Computed values

Within ωB97X-D3(BJ), the ligand redistribution RhF6(g) + SiCl4(g) → RhClF5(g) + SiCl3F(g) is found to have a first reactant's reacting Rh–F bond length of 1.81 Å, a Mayer bond order of the reacting Rh-F bond in the first reactant of 0.90, a q_Hirshfeld(Rh) in the first reactant of 1.05 e, a Si–Cl bond length (reacting bond, second reactant) of 2.02 Å, a Mayer bond index for the Si-Cl bond that reacts in the second reactant of 1.25 and a Hirshfeld charge on Si in the second reactant of 0.34 e.

the transition state of the gas-phase protolysis Rh(NH2)F5 + NH3 → Rh(NH2)2F4 + HF (quartet path) was studied in ωB97X-D3(BJ), where its breaking Rh–F bond length equals 2.78 Å, its Rh-F Mayer bond order (breaking bond) equals 0.14, its breaking H–N bond length equals 1.58 Å, its H-N Mayer bond order (breaking bond) equals 0.17, its bond-forming Rh···N distance equals 2.78 Å and its Mayer's bond order for the nascent rhodium-nitrogen bond equals 0.15.

Within ωB97X-D3(BJ), the gas-phase TS for protolytic formation of Rh(HCOO)F5 from RhF6 and HCOOH with release of HF (quartet path, step 1 of 3) is found to have a r(Rh–F) of the scissile bond of 1.89 Å, a rhodium-fluorine bond order from Mayer analysis for the bond that the reaction breaks of 0.70, a r(H–O) of the scissile bond of 0.97 Å, a hydrogen-oxygen bond order from Mayer analysis for the bond that the reaction breaks of 0.91, a d(Rh–O) for the bond formed by the reaction of 2.56 Å and a Mayer bond order of the Rh–O bond formed in the reaction of 0.11.